DFT results

Within r2SCAN, an In atom (neighbours O at 2.13, 2.13, 2.17, 2.20, 2.25 and 2.35 Å; nearest metal Zn at 3.11 Å; 5.24 Å from the defect) at an O vacancy holding one H (charge 0; as H on metal; the missing O was bonded to 3 Zn; nearest metals Zn at 1.6 Å, Zn at 1.7 Å, Zn at 2.8 Å, Zn at 3.1 Å and In at 3.2 Å) in amorphous In-Zn mixed oxide with a molar In-to-Zn ratio of 1:2 (remark: a learned potential made the glass; this form is never the stable one in HSE06) is found to have a site-projected s spin magnetisation (PAW sphere) of 0.001 electrons, an on-site p spin magnetisation within the PAW radius of 0.000 electrons and a spin-up minus spin-down d occupation in the atom's PAW sphere of 0.000 electrons.
Within LAK on r2SCAN geometries, an O atom (neighbours Ga at 1.85 Å (which has 4 O), Ga at 1.87 Å (3 O), In at 2.14 Å (6 O); 2.6 Å from the defect) at an O vacancy (charge +1; the missing O was bonded to 3 Ga; nearest metals Ga at 1.5 Å, Ga at 2.4 Å, Ga at 2.7 Å, Ga at 2.8 Å and Ga at 3.1 Å) in amorphous In-Ga mixed oxide with a molar In-to-Ga ratio of 1:5 (remark: a learned potential made the glass; it may ionize in a larger cell; this form is never the stable one in HSE06) is found to have a site-projected s spin magnetisation (PAW sphere) of 0.013 electrons and an on-site p spin magnetisation within the PAW radius of 0.051 electrons.
A Ga atom (neighbours O at 1.78, 1.84 and 1.88 Å; nearest metal In at 3.11 Å; 1.77 Å from the defect) at an O vacancy (charge +1; the missing O was bonded to 2 Ga and 1 Zn; nearest metals Ga at 1.8 Å, Ga at 1.8 Å, Zn at 2.1 Å, Ga at 2.9 Å and Zn at 3.5 Å) in amorphous In-Ga-Zn oxide (In:Ga:Zn = 1:3:2) was studied in r2SCAN (remark: a learned potential made the glass; this form is never the stable one in HSE06), where its site-projected s spin magnetisation (PAW sphere) equals 0.026 electrons, its on-site p spin magnetisation within the PAW radius equals 0.055 electrons and its spin-up minus spin-down d occupation in the atom's PAW sphere equals 0.013 electrons.
A Zn atom (neighbours O at 1.93, 1.94, 1.94 and 2.13 Å; nearest metal Zn at 2.87 Å; 7.24 Å from the defect) at an O vacancy holding one H (charge 0; as H on metal; the missing O was bonded to 1 Ga and 2 Zn; nearest metals Zn at 1.8 Å, Zn at 2.1 Å, Zn at 2.7 Å, Zn at 2.8 Å and Ga at 2.8 Å) in amorphous Ga-Zn oxide (Ga:Zn = 1:5) was studied in HSE06 on r2SCAN geometries (remark: a learned potential made the glass; the structure isn't a minimum in HSE06; this form is never the stable one in HSE06), where its site-projected s spin magnetisation (PAW sphere) equals 0.001 electrons, its on-site p spin magnetisation within the PAW radius equals 0.002 electrons and its spin-up minus spin-down d occupation in the atom's PAW sphere equals 0.002 electrons.